Calculated properties

r2SCAN run on CuGaSeS (Cc) finished: bulk modulus B0 = 77 GPa
r2SCAN run on GdScSi (I4/mmm, #139) finished: bulk modulus B0 = 76 GPa
r2SCAN run on O6Sb2TiZn (P1, #1) finished: bulk modulus B0 = 60 GPa
r2SCAN run on NiRhGe2 (Pmc21) finished: bulk modulus B0 = 162 GPa
r2SCAN run on Hf2Ni7 (C2/m, #12) finished: bulk modulus B0 = 207 GPa
r2SCAN run on SmMnSi (P4/nmm) finished: bulk modulus B0 = 81 GPa
r2SCAN run on MgPd9Ta2 (I4/mmm, #139) finished: bulk modulus B0 = 185 GPa
r2SCAN run on Zr2Mn3Fe (C2) finished: bulk modulus B0 = 89 GPa